Calculated properties

crystal; space group; system; functional; E_surf of the most favourable (001) termination at the S-rich extreme [J/m²]
rhombohedral LiErS2; R-3m, #166; face: (0 0 1), rich: S; r2SCAN meta-GGA; 0.39